Computed values

[r2SCAN molecular dynamics] surface obtained by adding 13.7 H atoms per nm² to bare Cu(111), recoil ejection of Cu from the surface, kick along the outward normal to the Cu atom, which has 9 Cu-Cu and 3 Cu-H bonds to the surface and lies 0.79 Å below the highest atom, 0.66 nm² cell at 0 K, one trajectory after a recoil of 5.653 eV: kinetic energy of Cu along the surface normal at t = 13.95 fs = 5.31 eV, kinetic energy of Cu along the surface normal at t = 24.95 fs = 4.86 eV, kinetic energy of Cu along the surface normal at t = 40.35 fs = 3.96 eV, kinetic energy of Cu along the surface normal at t = 55.75 fs = 2.92 eV, kinetic energy of Cu along the surface normal at t = 73.35 fs = 1.82 eV, kinetic energy of Cu along the surface normal at t = 97.55 fs = 0.99 eV